First-principles data

Calculations on a Co atom occupying a Ge lattice site in hexagonal GST147 (space group P-3m1) (sublattice concentration 1/4) with r²SCAN (remark: doubtful: the moment doesn't fit the electron count, so bands are partly filled on this k-mesh) yield a calculated largest eigenvalue gap in the neighborhood of the Fermi level of 0.297 eV and a calculated electronic gap between occupied and empty levels of 0.000 eV. Experiment gives GeSb4Te7 (amorphous) an optical gap of 0.5 eV (film, optical transmission).
With r²SCAN, we obtain for intermetallic La5Ag4Al (space group P4/mmm) an a-axis lattice constant of 3.793 Å and a cell length c of 19.28 Å.
With PBEsol, we obtain for a neutral Te-site vacancy in strontium tellurate (SrTeO4) (space group I41/a) (24-atom host supercell) (remark: doubtful: it relaxed to a cell whose proportions differ from the given one's by over 8%) a total spin moment per cell of 6 Bohr magnetons and a largest local spin magnetic moment μ_spin of 1.257 Bohr magnetons.
Calculations on barium nickel palladium phosphide (Ba2Ni3PdP8) (space group P-4m2) with HSE06 (remark: doubtful) yield an electronic DOS in a window of about ±0.4 eV centered on the Fermi energy of 0.240 states/eV per atom.
Calculations on Sc4AsTe2Se2 (space group C2/m) with r²SCAN yield an electronic DOS in a window of about ±0.4 eV centered on the Fermi energy of 0.373 states/eV per atom, a G_VRH of 40.05 GPa, an E_Hill of 97.59 GPa, a Sc4AsSe4–Sc4AsTe4 mixing energy (I4/m endmembers as reference) of 23.98 meV atom⁻¹, an isotropic Poisson ratio (VRH) of 0.218 and a polycrystalline P-wave velocity of 4.716 km/s.
Calculations on intermetallic Co3Ni5 (space group Cmmm) with r²SCAN yield an a-axis lattice constant of 6.900 Å, a lattice parameter b of 7.140 Å and a cell length c of 3.449 Å.
With r²SCAN, we obtain for Ti3C2O (space group C2/m) an electronic DOS in a window of about ±0.4 eV centered on the Fermi energy of 0.332 states/eV per atom.
Calculations on As substituting for S in Ag2CuSnS4 (space group I-4) (6.25% As) with r²SCAN yield an a-axis lattice constant of 5.712 Å, a cell length c of 10.94 Å, a ⟨d⟩ from the doped site to its 4 NNs of 2.516 Å and a change in cell volume per atom of 0.574 %.